First-principles data

crystal	system	method	remark	mean initial-state O 1s binding-energy shift (relative to the same atoms without the defect) [eV]
InGaZnO4 quenched into the amorphous state at 270 K ps⁻¹	13 O atoms (those within 4 Å of the defect) at an O vacancy holding one H (charge +1; as H on metal; the missing O was bonded to 2 In and 2 Ga; nearest metals Ga at 1.8 Å, In at 2.1 Å, Ga at 2.3 Å, In at 2.5 Å and In at 3.6 Å)	r2SCAN	not checked against measurements; a learned potential made the glass; without the cell's charged background, about 0.2 eV higher per unit of positive charge	0.26